Calculated properties

1. SrPbMgH6 in P3m1: N12 direction-averaged hole mass m_h (harmonic mean) 0.522 m₀, G_Hill 32.68 GPa, Young's modulus (Voigt–Reuss–Hill average) 74.90 GPa, elastic constant C11 73.43 GPa, elastic constant C12 8.88 GPa
2. CsYHgSe3 in Cmcm, uniaxial [010] strain of +1.5%, laterally clamped: TASK (remark: doubtful) direction-averaged hole mass m_h (harmonic mean) 0.596 m₀
3. MoSeTe in Cm: r²SCAN direction-averaged hole mass m_h (harmonic mean) 1.180 m₀
4. HfS2 in Pca21: r²SCAN direction-averaged hole mass m_h (harmonic mean) 0.392 m₀
5. InAlSe2 in I-42d, pressurized to 1 GPa: GLLB-SC direction-averaged hole mass m_h (harmonic mean) 0.479 m₀
6. Ba2PbTe3 in P-3m1: TPSS direction-averaged hole mass m_h (harmonic mean) 0.584 m₀
7. Al4B2N4AsP in Cm, in the unit cell of Ga4B2N4AsP: r²SCAN direction-averaged hole mass m_h (harmonic mean) 0.414 m₀
8. Ba5Bi2OTe in P4/mmm: SCAN direction-averaged hole mass m_h (harmonic mean) 0.208 m₀
9. InSO3H in P-1: r²SCAN (remark: doubtful) direction-averaged hole mass m_h (harmonic mean) 1.843 m₀
10. TiP2O6F2 in P-3: r2SCAN+D3(BJ) (remark: doubtful) direction-averaged hole mass m_h (harmonic mean) 4.191 m₀
11. WOBr2I2 in P1: rev-vdW-DF2 (remark: doubtful) direction-averaged hole mass m_h (harmonic mean) 0.494 m₀
12. NiTa2Cl12 in P-1, -3.6% uniaxial strain along [100]: rVV10 (remark: doubtful) direction-averaged hole mass m_h (harmonic mean) 3.777 m₀